Calculated properties

Crystal & Space group & Case & Functional & Result \\
\hline
BiIn$_{3}$S$_{6}$ & P2$_{1}$/m & - & DFT-LDA & CBM effective mass 0.41 m_0 \\
Zr$_{2}$PtGe$_{2}$(100) surface & C2/m & 8.9 Å film & vdW-DF-cx & electronic DOS in a window of about ±0.2 eV centered on the Fermi energy 0.720 states/eV per atom \\